Simulation summary

Cmcm InPO4(011)/I4/mmm Sr4P2O(001) junction by r²SCAN+rVV10 → work of separation 1.37 J/m², minimum distance across the interface d_min 2.29 Å, interface dipole (ID) 2.06 eV
1L-In2Se3-tet/1L-PtO2 by r²SCAN+rVV10 with HSE06 band edges → band offset CBM(top layer) − CBM(bottom layer) 0.637 eV
P63/mmc Ti2AlC(0001)/F-43m ScAuSn(110) junction by r²SCAN+rVV10 → minimum distance across the interface d_min 2.71 Å, interface dipole (ID) 0.559 eV
Im-3m V(110)/P3121 IrGe4(0001) junction by r²SCAN+rVV10 → work of separation 3.89 J/m², minimum distance across the interface d_min 2.44 Å, Φ(film) − Φ(substrate) 0.436 eV
I4/mmm Ba2ZrO4(001) on Fm-3m SnTe(100) by r²SCAN+rVV10 → work of separation 0.664 J/m², minimum distance across the interface d_min 2.03 Å, interface dipole (ID) -2.09 eV
P42/nmc Zn3P2(001)/P-4m2 InGaAs2(001) [zincblende (100)] junction by r²SCAN+rVV10 → work of separation 0.722 J/m², minimum distance across the interface d_min 2.44 Å, interface dipole (ID) 0.301 eV
Fm-3m Al(110)/P4/mbm YB4(100) junction, fit 2 by r²SCAN+rVV10 → work of separation 2.47 J/m², minimum distance across the interface d_min 2.07 Å, Φ(film) − Φ(substrate) 0.567 eV
R-3m Ti5Al2C3(0001)/I41/amd TiO2(112) junction by r²SCAN+rVV10 (remark: this method failed a lab check: work of separation) → work of separation 3.00 J/m²
Fm-3m Pt(100) contact to P4/nmm PrOBr(001) by r²SCAN+rVV10 with HSE06 band edges (remark: this method failed a lab check: a barrier's change between two metals on one substrate; 4f levels left out) → Φ_Bn 2.30 eV, Φ_Bp 3.08 eV
Fm-3m Co2FeAl(110)/Pm-3m PrCd(110) junction by r²SCAN+rVV10 → work of separation 2.88 J/m², minimum distance across the interface d_min 2.72 Å, Φ(film) − Φ(substrate) 1.34 eV
InSe on MoTeS by r²SCAN+rVV10 → E_bind 14.7 meV/Å^2, van der Waals gap 3.35 Å, interfacial dipole shift -0.0572 eV
I41/amd Sn(100)/Imma BaAg2(011) junction, fit 2 by r²SCAN+rVV10 → work of separation 1.13 J/m², minimum distance across the interface d_min 2.90 Å, Φ(film) − Φ(substrate) 1.78 eV
Fm-3m NaBr(100) on F-43m GaAs(100), fit 2 by r²SCAN+rVV10 → work of separation 0.417 J/m², minimum distance across the interface d_min 3.05 Å, interface dipole (ID) -0.631 eV
Pnma LaYO3(001) deposited on F-43m LuNiSb(110) by r²SCAN+rVV10 with HSE06 band edges → band offset VBM(film) − VBM(substrate) -3.05 eV, band offset CBM(film) − CBM(substrate) 2.96 eV
1L-BiI3/1L-SnSe2 by r²SCAN+rVV10 → E_bind 10.2 meV/Å^2, van der Waals gap 3.65 Å, interfacial dipole shift -0.0397 eV
R-3m PtCoO2(0001) on C2/c SrSiO3(10-1) by r²SCAN+rVV10 → minimum distance across the interface d_min 1.96 Å, interface dipole (ID) 1.30 eV
F-43m ZnSe(100) on Cmcm Sr3Sn2O7(100) by r²SCAN+rVV10 → work of separation 0.998 J/m², minimum distance across the interface d_min 1.93 Å, interface dipole (ID) 2.40 eV
Fm-3m Ag(111)/C2/m NiPS3(001) junction by r²SCAN+rVV10 (remark: this method failed a lab check: work of separation) → work of separation 0.611 J/m²
I41/a BaWO4(101)/P42/mnm SnO2(101) junction by r²SCAN+rVV10 → work of separation 1.02 J/m², minimum distance across the interface d_min 2.08 Å, interface dipole (ID) -2.17 eV
CdY on amorphous HfO2 by r2SCAN meta-GGA (remark: a learned potential made the glass; this method failed a lab check: effective work function on HfO₂) → EWF 3.35 eV
Fm-3m CaTe(100)/P63mc BeO(11-20) junction by r²SCAN+rVV10 → work of separation 0.379 J/m², minimum distance across the interface d_min 2.76 Å, interface dipole (ID) 0.276 eV
Fm-3m Pd(111)/I41/amd YVO4(100) junction by r²SCAN+rVV10 (remark: this method failed a lab check: work of separation) → work of separation 0.908 J/m²
P21/c Ba2Bi2O5(100) deposited on C2/c LuNbO4(110) by r²SCAN+rVV10 with HSE06 band edges → band offset VBM(film) − VBM(substrate) 0.744 eV, band offset CBM(film) − CBM(substrate) -1.73 eV
P42/nmc ZrO2(001) deposited on Fm-3m GeTe(100) by r²SCAN+rVV10 with HSE06 band edges → band offset VBM(film) − VBM(substrate) -4.57 eV, band offset CBM(film) − CBM(substrate) 0.837 eV